Calculated properties

trigonal Ta5NbC6 (tantalum niobium carbide) (space group P-3m1, No. 164), neutral Ta_Nb, 48-atom cell / HSE06 / density of states within about 0.4 eV of the Fermi level 0.242 states/eV per atom
Al2B3P4As (space group Cm) / r²SCAN / lattice constant a 6.019 Å / lattice constant b 3.476 Å / lattice constant c 14.81 Å / density 3.084 g/cm³ / mean distance to the nearest neighbour 2.091 Å / mean distance from B to its 4 nearest neighbours 2.074 Å
V4N2PAs (space group P-6m2) / PET-OMat-S (machine-learned potential) / volume 11.5 Å³/atom
Au3Ag2In3 (space group P63/mcm) / r²SCAN / density of states within about 0.4 eV of the Fermi level 0.268 states/eV per atom
RbInPo (space group Cmcm) / HSE03 / calculated band gap 0.00 eV
InAl2P2Sb (space group I-4m2), (100) surface, 4.1 Å film / r²SCAN / ionization potential 5.16 eV
trigonal Pt2NiCuAl6 intermetallic (space group P3m1, No. 156), (11-20) face, 6.2 Å film / GGA-PBEsol / density of states within about 0.2 eV of the Fermi level 0.406 states/eV per atom
Cr3Si (space group Pm-3n), Na substituting for Si, 1 in 8 / HSE06 / density of states within about 0.4 eV of the Fermi level 0.511 states/eV per atom
rhombohedral AlSiTe (space group R-3m, No. 166), sheet, 1 layer / r2SCAN+SOC / calculated smallest direct gap 2.062 eV
LaPdGe2Si, (100) film, about 11 Å thick (on the ordered crystal's own axes) / HSE06 / work function 3.95 eV
tetragonal Hf2NiSi2 (hafnium nickel silicide) (space group P4/mbm, No. 127), (100) face, 12.3 Å film / HISS (remark: doubtful: it includes the strain energy of another functional's geometry) / surface energy 2.29 J/m2
trigonal SrCaS2O8 (space group P-3m1, No. 164), N_O (1-fold site), 1 in 24 / r²SCAN / lattice constant a 5.278 Å / lattice constant c 7.398 Å / mean distance from the doped site to its nearest neighbour 1.551 Å / change in volume per atom 0.364 %
orthorhombic BaIr2Sn2 intermetallic (space group Fddd, No. 70), (010) face, 5.8 Å film / GGA-PBEsol / surface energy 1.02 J/m2
trigonal ScTlGeBr6 (space group P312, No. 149), (11-20) face, 14.0 Å film / HSE06 / ionization potential 7.01 eV
tetragonal TaPd9Zn2 intermetallic (space group P4/mmm, No. 123), neutral Pd_Ta, 48-atom cell / HSE06 / density of states within about 0.4 eV of the Fermi level 0.594 states/eV per atom
rhombohedral ScAl2CNO (space group R-3m, No. 166), Ti_Sc (next to 6 C), 1 in 6 / r2SCAN+rVV10 (remark: doubtful: it includes the strain energy of another functional's geometry) / substitution energy 0.66 eV
TaTe2 (space group P-6m2) / rVV10 / density of states within about 0.4 eV of the Fermi level 0.752 states/eV per atom
rhombohedral CuIrS2 (copper iridium sulfide) (space group R-3m, No. 166), (11-20) face, 7.1 Å film / HSE12s / ionization potential 5.82 eV
cubic LiScPdGe (lithium scandium palladium germanide) (space group F-43m, No. 216), (110) face, 8.8 Å film / PET-OMat-S (machine-learned potential) / surface energy 1.07 J/m2
Chevrel-phase Mo3S4, Se_S (3-fold site), 1 in 16 / r²SCAN / substitution energy 0.29 eV
monoclinic Cs3TlGa2O6 (cesium thallium gallium oxide) (space group C2/m, No. 12) / HSE06 / calculated band gap 3.05 eV
CoCu4, (0001) film, about 10 Å thick ({111} on the underlying cubic axes), with Fe for the outermost Cu / HSE03 / calculated band gap 0.00 eV
IrCu3Al6, (11-20) film, about 8 Å thick, with Ga for the outermost Al / r²SCAN / density of states within about 0.2 eV of the Fermi level 0.247 states/eV per atom
rhombohedral MgAu4Zn2Al intermetallic (space group R-3m, No. 166) / PET-OMat-S (machine-learned potential) / formation energy -0.37 eV/atom
HfTi2VSe8 (hafnium titanium vanadium selenide), I_Se (next to 1 Hf and 2 Ti) in a sheet, 1 in 16 / r²SCAN / lattice constant a 6.274 Å / lattice constant b 7.269 Å / height between the outermost atoms 3.417 Å / mean distance from the doped site to its 3 nearest neighbours 2.982 Å / change in area per atom 2.739 %
monoclinic PdAu2Sn2Sb2 (palladium gold tin antimonide) (space group C2/m, No. 12), (110) face, 3.9 Å film / r²SCAN / mean distance to the nearest neighbour 2.687 Å / distance between the film's outermost nuclei 2.840 Å / shortest distance between two atoms 2.675 Å
CaV2B6 (space group Immm) / HSE06 / calculated band gap 0.00 eV
Hf2Al (space group I4/mcm), (100) surface, 6.8 Å film / GGA-PBEsol / work function 3.58 eV
monoclinic PtSeTe (space group C2/m, No. 12), S_Se (site 2 of 2), 1 in 12 / LDA / density of states within about 0.4 eV of the Fermi level 0.352 states/eV per atom
tetragonal K2OsO2Cl4 (space group I4/mmm, No. 139), Br_Cl, 1 in 16 / r²SCAN / substitution energy 0.36 eV
rhombohedral KSmS2 (potassium samarium sulfide) (space group R-3m, No. 166), (11-20) face, 6.2 Å film / GGA-PBEsol / magnetic moment 1.25 μB/atom
orthorhombic PtPd4AgAu3 intermetallic (space group Imm2, No. 44) / PET-OMAD-S (machine-learned potential) / formation energy -0.05 eV/atom